DFT results

3C-SiC(001)-2×1:H, reaction SiH4(g) + H* → SiH3* + H2(g) (exchange with a surface group; the molecule's Si atom gives one of its own H atoms to the leaving group, and takes the surface's) at a surface Si atom, surface cell area 1.52 nm² by r²SCAN+rVV10 (remark: not checked against measurements) => energy of adsorption before reaction, with negative values for bound states -0.17 eV, ΔE_rxn from the separated reactants to the separated products 0.10 eV, energy of reaction from isolated reactants to adsorbed products, before any product desorbs 0.09 eV, energy needed to release the adsorbed product into the gas phase 0.01 eV
otherwise H-covered Si(110), reaction Si2H6(g) → Si2H5* + H* (dissociative adsorption) at two top atoms that face each other across a trough (bare Si and bare Si), 1.25 nm² cell by RPBE//r²SCAN+rVV10 (remark: not checked against measurements) => energy of adsorption before reaction, with negative values for bound states 0.17 eV, energy change on going from the separated reactants to the product -1.77 eV
Ge(100)-(2×1) with SH-Ge-Ge-H dimers, all oriented the same way along the row, reaction S-H* + Ti(NMe2)4 → S-Ti(NMe2)3* + HNMe2 (first ligand exchange), surface cell area 1.28 nm² by HSE06-D3(BJ)//r²SCAN+rVV10 (remark: not checked against measurements) => energy of adsorption before reaction, with negative values for bound states -0.84 eV, ΔE_rxn from the separated reactants to the separated products -0.98 eV, reaction energy for the lowest-energy site found, between separated reactants and separated products -1.29 eV, energy of reaction from isolated reactants to adsorbed products, before any product desorbs -1.46 eV, energy needed to release the adsorbed product into the gas phase 0.48 eV
α-cristobalite SiO₂(101) with a single-silanol surface concentration of 4.9 × 10¹⁴ cm⁻², reaction O-Zr(NMe2)3* + H2S → O-Zr(NMe2)2(SH)* + HNMe2 (co-reactant's ligand exchange; following O-H* + Zr(NMe2)4 → O-Zr(NMe2)3* + HNMe2; the grafted Zr is bonded to one O and one OH of the surface), 1.63 nm² surface cell by RPBE//r²SCAN+rVV10 (remark: not checked against measurements; the starting surface has a lower form) => energy change on reactant adsorption (adsorbed minus separated) -0.06 eV, ΔE_rxn (separated reactants → separated products) -0.34 eV, net energy change from isolated reactants to isolated products at the most favorable site examined -0.81 eV, E(adsorbed products before desorption) − E(separated reactants) -0.28 eV, energy change on desorption of the product molecule (adsorbed → gas) -0.06 eV
β-Si₃N₄(0001) slab with 6.0 NH₂ and 6.0 NH surface sites per nm², reaction N-Zr(NMe2)3* + N2H4 → N-Zr(NMe2)2(NHNH2)* + HNMe2 (co-reactant's ligand exchange; following N-H* + Zr(NMe2)4 → N-Zr(NMe2)3* + HNMe2; the grafted Zr is bonded to one NH and one NH2 of the surface), 1.50 nm² surface cell by HSE06-D3(BJ)//r²SCAN+rVV10 (remark: not checked against measurements; includes a rearrangement of the surface) => energy change on reactant adsorption (adsorbed minus separated) -0.86 eV
hydroxylated rutile SnO2(110), with 4.7 terminal OH and 4.7 bridging OH per nm², reaction O-H* + Ti(NMe2)4 → O-Ti(NMe2)3* + HNMe2 (first ligand exchange), 1.29 nm² cell by rev-vdW-DF2//r²SCAN+rVV10 (remark: not checked against measurements; charge probably enters the slab's conduction band, so it's sensitive to the k-mesh and method; sensitive to the slab's thickness) => energy of adsorption before reaction, with negative values for bound states -0.82 eV, reaction energy for the lowest-energy site found, between separated reactants and separated products -1.22 eV
Al₂O₃ (amorphous, clean surface), etch step PF3(g) → F (on 1 Al) + PF2 (on 1 O) (PF3 breaking its P-F bond), 1.11 nm² supercell by rev-vdW-DF2//r²SCAN+rVV10 (remark: not checked against measurements; one patch of a glass that a learned potential made) => energy change on adsorption of the intact reactant (negative if bound) -0.71 eV, E_rxn (product minus isolated reactants) -2.03 eV
(0001) LaF₃ surface, ligand transfer F* + SnCl4 → Cl* + SnFCl3, which hands Cl to a top La atom (originally bonded to 9 F), surface unit cell of 1.33 nm² by r²SCAN+rVV10 (remark: not checked against measurements) => energy of adsorption before the reaction step (negative if bound) -1.29 eV, ΔE_rxn (separated reactants → separated products) 0.17 eV, energy of reaction from the isolated reactants to the adsorbed products, without desorption -1.19 eV, energy of the desorbed gaseous product relative to its adsorbed state 1.36 eV
H-covered Si₀.₅Ge₀.₅(100) surface (2×1, 1 H on each dimer atom), etch step (*Ge)(*Si)Ge(OH)2 + H2O(g) → (*Ge)Ge(OH)3 + *SiH (H2O breaking the Ge-Si back bond; once the site has reacted with 1 H2O), Ge centre, initial d(Ge–O) = 1.79, 1.80 Å, d(Ge–Si) = 2.40 Å, d(Ge–Ge) = 2.44 Å, breaking the bond initially 2.40 Å long, 1.22 nm² cell by HSE06-D3(BJ)//r²SCAN+rVV10 (remark: not checked against measurements; one random arrangement of the alloy) => energy change on adsorption of the intact reactant (negative if bound) -0.47 eV, E_rxn (product minus isolated reactants) 0.14 eV
bare GaN(101̄0), reaction CBr4(g) → CBr3* + Br* (dissociative adsorption; CBr3 goes to the Ga atom and Br to the N atom) at two bonded surface atoms (bare Ga and bare N), surface cell area 1.32 nm² by r²SCAN+rVV10 (remark: not checked against measurements) => energy of adsorption before reaction, with negative values for bound states -1.11 eV, energy change on going from the separated reactants to the product -1.66 eV
unpassivated Ni(111) surface, reaction MoCl5 → MoCl4* + Cl* (dissociative adsorption), surface cell area 0.83 nm² by r²SCAN+rVV10 (remark: not checked against measurements) => energy of adsorption before reaction, with negative values for bound states -4.82 eV, energy change on going from the separated reactants to the product -4.93 eV, reaction energy relative to the separated reactants, product at the best site found -5.46 eV
pristine (101) facet of anatase TiO₂, ligand transfer O* + CF4 → O-CF3* + F*, which hands F to a top Ti atom (originally bonded to 5 O), surface unit cell of 1.55 nm² by r²SCAN+rVV10 (remark: not checked against measurements) => energy of adsorption before the reaction step (negative if bound) -0.32 eV, energy change from the separated reactants to the product -1.36 eV
H-covered InN(0001)-2×2 with N adatoms, reaction CH3(g) + H* → CH4(g) (abstraction by a radical) at a surface N adatom, 1.30 nm² cell by HSE06-D3(BJ)//r²SCAN+rVV10 (remark: not checked against measurements; an electron probably moves on adsorption; the surface has already gained unpaired spins) => energy of adsorption before reaction, with negative values for bound states -0.98 eV
bare bixbyite In2O3(111), etch step CCl4(g) → CCl3 (near the surface, with no covalent bond to it) + Cl (on 2 In), where the CCl3 is held as a cation (CCl4 breaking its C-Cl bond), 1.78 nm² cell by RPBE//r²SCAN+rVV10 (remark: not checked against measurements) => energy change on adsorption of the intact reactant (negative if bound) 0.26 eV, E_rxn (product minus isolated reactants) 0.49 eV
(100) HfF₄ surface, ligand transfer F* + TiCl4 → Cl* + TiFCl3, which hands Cl to a top Hf atom (originally bonded to 6 F; already with 1 Cl in place of as many F), surface unit cell of 1.52 nm² by HSE06-D3(BJ)//r²SCAN+rVV10 (remark: not checked against measurements) => energy of adsorption before the reaction step (negative if bound) -0.84 eV, ΔE_rxn (separated reactants → separated products) 0.25 eV, energy of reaction from the isolated reactants to the adsorbed products, without desorption -0.39 eV, energy of the desorbed gaseous product relative to its adsorbed state 0.64 eV
bare wurtzite ZnO(10-10), reaction H2O → OH* + H* (dissociative adsorption), 1.34 nm² surface cell by rev-vdW-DF2//r²SCAN+rVV10 (remark: not checked against measurements) => energy change on reactant adsorption (adsorbed minus separated) -1.15 eV, relative energy of the product (non-interacting reactants taken as zero) -1.15 eV